Simulation summary

According to HSE06, eta-carbide-type Ti3Cu3O has a density of states within about 0.4 eV of the Fermi energy of 0.609 states/eV per atom.
According to PBEsol, the (110) surface of Rb2NaRhF6 in Fm-3m (12.0 Å film) has a calculated Eg^dir of 1.453 eV.
According to r²SCAN0, a Se_O center in monoclinic Li2CuO2 in C2/m, monoclinic (substituted fraction x = 1/12) has a calculated gap between the highest occupied and lowest unoccupied levels of 3.381 eV, a cell spin magnetic moment of 6 μB and a largest local magnetic moment (spin contribution) of 0.759 μB.
At the ωB97X level, rhombohedral PbHfO3 in R-3c, rhombohedral (remark: doubtful: the step to a band edge, which was taken from another method's bands, may not hold here) shows a median of the energy distribution of optical transitions of 12.65 eV.
According to PBEsol, a Zn_Al center (next to 3 Ga, 2 Ge and 5 W) in monoclinic W3GaAl3Ge2 in C2, monoclinic (substituted fraction x = 1/9) has a density of states within about 0.4 eV of the Fermi energy of 0.317 states/eV per atom.
At the r2SCAN level, orthorhombic VAu6Cu in Pmmm, orthorhombic shows a unit-cell edge length a of 4.060 angstrom, a length of lattice vector b of 4.063 angstrom and a unit-cell parameter c of 8.061 angstrom.
At the PET-MAD-S 1.6 (machine-learned potential) level, the (110) surface of tetragonal Sc5Pd4Zn in P4/mmm, tetragonal (9.2 Å slab) shows a surface energy of 1.32 J/m^2.
At the r²SCAN+rVV10 level, a sheet of MnS2 in P63mc (4 layers) (remark: doubtful) shows an IP of 6.00 eV.
According to HSEsol, the (11-20) surface of rhombohedral Pb3Sn2Se2Te3 in R3m, rhombohedral (6.6 Å slab) has a calculated Eg^dir of 0.981 eV.
At the r2SCAN level, a neutral V_Si center (next to 4 Mo, 5 Si and 1 W) in orthorhombic HfWMo2Si8 in Cmmm, orthorhombic (relative to the pure elements, supercell of 24 atoms) shows a formation energy E_f of 2.90 eV.
According to PBEsol, the (001) surface of orthorhombic Hf2CuSi4 in Cmcm, orthorhombic (3.6 Å slab) has a density of states within about 0.2 eV of the Fermi energy of 0.574 states/eV per atom.
At the PET-OMat-S (machine-learned potential) level, ScZrSnC in P63mc shows a lowest zone-center optical phonon frequency (negative if imaginary) of 59.45 cm^-1.
At the r²SCAN+SOC level, monoclinic Si11C3 in Cm, monoclinic shows a density of states within about 0.4 eV of the Fermi energy of 0.116 states/eV per atom.
At the HISS+SOC level, the (001) surface of orthorhombic HfPtGe in Pnma, orthorhombic (7.6 Å slab) shows a WF of 3.62 eV.
According to PET-OMat-S (machine-learned potential), the (010) surface of PtPd5Cu6 in Cmmm (6.3 Å film) has a surface energy of 1.48 J/m^2.
At the r2SCAN level, Zr2Nb2C3 in C2/m shows an E_f of -0.89 eV per atom.
According to r²SCAN+SOC, the (110) surface of tetragonal Ca2PtAu in P4/mmm, tetragonal (12.4 Å slab) (remark: doubtful) has a density of states within about 0.2 eV of the Fermi energy of 0.471 states/eV per atom.
According to OFR2, MgHfAl2 in P4/mmm has a density of states within about 0.4 eV of the Fermi energy of 0.333 states/eV per atom.
At the rev-vdW-DF2 level, the (110) surface of monoclinic ordered In0.5Al0.5S in C2/m, monoclinic (15.2 Å slab) shows a calculated band gap of 0.55 eV.
At the r²SCAN+D3(BJ) level, a P_Se center (site 3 of 4) in rhombohedral Cd5HgSe6 in R3, rhombohedral (substituted fraction x = 1/12) shows a substitutional energy of 2.32 eV.
According to LDA, a sheet of monoclinic TiCl2 in C2/m, monoclinic (1-layer-thick film) has an electron affinity of 4.53 eV.
According to r2SCAN, monoclinic Ag2CO3 has a mean separation ⟨d⟩ between carbon and its 3 closest neighbors of 1.293 angstrom.
At the PBEsol level, monoclinic W3Ta2MoAl2 in Pm, monoclinic shows an E_f of -0.15 eV per atom.
At the HSE06 level, TbPd2Sn in Fm-3m shows a density of states within about 0.2 eV of the Fermi energy of 0.401 states/eV per atom, a spin polarization near the Fermi level of -0.14 % and a largest local magnetic moment (spin contribution) of 6.047 μB.